First-principles data

tricalcium borate (space group R-3c) (ion: Cu, by: interstitial, directions: 1) was studied in r2SCAN (on a learned potential's structures, which DFT didn't relax again where its forces were small, with any size correction from that potential's own relaxations), where its migration barrier for interstitial Cu equals 0.60 eV.
Within r2SCAN (on a learned potential's structures, which DFT didn't relax again where its forces were small, with any size correction from that potential's own relaxations), SrAl2O(BO3)2 (space group R-3c) is found to have a migration barrier for interstitial Cu of 0.32 eV.
Within r2SCAN (on a learned potential's structures, which DFT didn't relax again where its forces were small, with any size correction from that potential's own relaxations), Sr2Ta2O7 (space group Imma) (ion: Cu, by: interstitial, directions: 1) is found to have a migration barrier for interstitial Cu of 1.07 eV.